First-principles data

| compound | space group | functional | remark | effective mass of electrons [m_e] |
|---|---|---|---|---|
| monoclinic calcium yttrium silver selenide (Ca2YAgSe4) | P2/m, no. 10 | rev-vdW-DF2 | doubtful | 0.42 |
| monoclinic LuAsS2 | Cm, no. 8 | GGA-PBEsol | - | 0.41 |
| Mg2Hg2Zn3Te7 | R3m | GGA-PBEsol | - | 0.05 |
| monoclinic MgCd3SeTe3 | Pm, no. 6 | DFT-LDA | - | 0.06 |
| Zn3SeTe2 | I-4m2 | DFT-LDA | - | 0.09 |
| orthorhombic KLi2Bi intermetallic | Pmmn, no. 59 | rVV10 | doubtful: the gap is so narrow that the bands may be inverted | 0.09 |
| tetragonal Ga2CS | P-4m2, no. 115 | GGA-PBEsol | doubtful: the gap is so narrow that the bands may be inverted | 0.26 |
| tetragonal cesium thallium bromide (Cs4TlBr5) | I4, no. 79 | GGA-PBEsol | doubtful | 0.71 |